We ran BEEF-vdW on Ag2 Hf1 Ta5 in P-4m2 (remark: doubtful: it includes the strain energy of another functional's geometry) and found that its formation energy per atom is 0.28 eV/atom.